Calculated properties

1. Ta5Nb4In2 (space group C2/m, monoclinic): r²SCAN N(EF) including spin-orbit coupling 0.96 per eV per atom
2. Ag3ZnAl3 (space group R3m, rhombohedral): r²SCAN formation energy per atom 0.04 eV atom⁻¹
3. CeMn2Si2 (space group I4/mmm, tetragonal): r²SCAN net magnetic moment μ 0.21 Bohr magnetons per atom
4. FeNi2Ga3 (space group P4/mmm, tetragonal): r²SCAN Re εr at 633 nm wavelength -0.71, imaginary permittivity ε″ at 633 nm 17
5. LiInWF6 (space group C2/c, monoclinic): r2SCAN+U energy above the ground-state hull 121 meV per atom, crystal density 4.71 g/cm^3
6. Rb4Tl3AgBr8 (space group R-3m, rhombohedral): r2SCAN+rVV10 thallium electric field gradient (Vzz) 3.72 ×10²¹ V/m², EFG asymmetry parameter η at the Tl site 0.76, silver electric field gradient (Vzz) 0.74 ×10²¹ V/m², EFG asymmetry parameter η at the Ag site 0.01
7. LaMo2SbO9 (space group C2/c): r²SCAN modulus of rigidity 20.3 GPa, Young's modulus 52.5 GPa, Poisson's ratio 0.29, crystal density 4.45 g/cm^3, modulus of hydrostatic compression 41.2 GPa, A^U 0.61
8. Fr2CaBr2Cl2 (space group I4/mmm, tetragonal): HSE06 computed smallest direct gap 5.72 eV, computed electronic band gap Eg with SOC included 5.50 eV, computed direct band gap with SOC 5.50 eV
9. MgMnO2 (space group Pmmn, orthorhombic): r2SCAN+U computed smallest direct gap 3.12 eV
10. Mn4Ni15In (space group P4/mmm): r²SCAN NN Ni–Ni separation 2.49 angstrom, shortest Mn–Ni distance 2.50 angstrom, shortest Ni–In distance 2.53 angstrom
11. La2Ni5Pt5 (space group Pmmm): r²SCAN net magnetic moment μ 0.28 Bohr magnetons per atom
12. Ba2ZnAs2 (space group Cmc21): r2SCAN+rVV10 shifted to the HSE06 gap computed absorption threshold measured from the band-gap energy 0.60 eV, energy at which direct absorption first reaches 10 per micrometre 1.84 eV, α_dir(589 nm) 15 per μm, ideal PCE at 0.5 μm absorber thickness (direct transitions only) 15.1 %
13. CsScGeS4 (space group P2_1/m, monoclinic): r2SCAN+rVV10 energy above the ground-state hull 36 meV per atom, atomization energy per atom 4.42 eV atom⁻¹, crystal density 3.48 g/cm^3
14. Sr2MnPt3Si4 (space group P-4m2, tetragonal): r²SCAN C11 186 GPa, C12 56.2 GPa, C13 88.2 GPa, C33 164 GPa, C44 65.8 GPa, C66 34.1 GPa
15. Y3Pd2Sn4 (space group C2/m, monoclinic): r²SCAN C46 -3.5 GPa
16. vanadyl difluoride (space group P1, triclinic): r2SCAN+U cell volume per atom 12.5 Å³ per atom
17. La2PdCu3P4 (space group P-4m2, tetragonal): r²SCAN mean energy of the filled copper 3d states measured from the Fermi level -3.66 eV, number of electrons in occupied 3p states per P atom 3.8, mean energy of the filled phosphorus 3p states measured from the Fermi level -3.86 eV
18. Hf4Ru5Sn (space group P4/mmm, tetragonal): r²SCAN imaginary part of the interband dielectric function at 3 eV 19, imaginary part of the interband dielectric function at 5 eV 13
19. Tl2Ce2MnSe6 (space group C2/m, monoclinic): r2SCAN+rVV10 cell volume per atom 30.0 Å³ per atom
20. RhZn3Ga (space group P2_13, cubic): r²SCAN gallium electric field gradient (Vzz) 8.61 ×10²¹ V/m², EFG asymmetry parameter η at the Ga site 0.00, size of the Ga NMR quadrupolar coupling CQ 35.6 MHz, highest zero-field quadrupole resonance frequency of the Ga nuclei 17.8 MHz
21. Ag3Ni3TeO8 (space group C2/m, monoclinic): r2SCAN+U logarithmic derivative of the magnetic moment with respect to volume 0.03, modulus of hydrostatic compression 111 GPa
22. Rb2HfSb2O6 (space group C2/m, monoclinic): HSE06 computed E_gap 4.12 eV
23. MgZrZnSn (space group Pmmm, orthorhombic): r²SCAN N(EF) including spin-orbit coupling 0.29 per eV per atom
24. Hf2Co2Ni5 (space group C2/m, monoclinic): r²SCAN Hf 5d projected DOS at the Fermi level (states/eV per Hf atom) 0.55, Co 3d projected DOS at the Fermi level (states/eV per Co atom) 0.77, Ni 3d projected DOS at the Fermi level (states/eV per Ni atom) 0.47
25. Rb2ThF6 (space group P-62m, hexagonal): r2SCAN shifted to the HSE06 gap no(589 nm) 1.51, c-axis refractive index at 589 nm 1.52
26. Ta4Nb3 (space group R-3m, rhombohedral): r²SCAN computed electronic band gap Eg with SOC included 0.00 eV
27. CaZrTi2O7 (space group P-1): r²SCAN energy offset between the first and second valence bands 0.01 eV
28. CsHgRuBr6 (space group C2, monoclinic): r2SCAN+rVV10 mean local plus induced spin moment per Ru atom 1 μB
29. Sc2Ni3Ge (space group R-3m, rhombohedral): r²SCAN volume-specific absorption cross-section σ_abs/V of a small sphere in H₂O (400–700 nm) 19 μm²/μm³, volume-specific absorption cross-section σ_abs/V of a small sphere in H₂O (700–1350 nm) 4.8 μm²/μm³
30. Co2Si3P (space group P-4m2, tetragonal): r²SCAN average QTAIM charge of Co -0.81 e, average QTAIM charge of Si 0.68 e, average QTAIM charge of P -0.41 e
31. La3CeO6 (space group R-3, rhombohedral): r2SCAN+U shifted to the HSE06 gap computed absorption threshold measured from the band-gap energy 0.71 eV, energy at which direct absorption first reaches 10 per micrometre 6.53 eV, α_dir(589 nm) 0.00 per μm, ideal PCE at 0.5 μm absorber thickness (direct transitions only) 3.5 %
32. LiAgMnCl6 (space group P-31c, trigonal): r2SCAN+U energy above the ground-state hull 33 meV per atom, crystal density 3.30 g/cm^3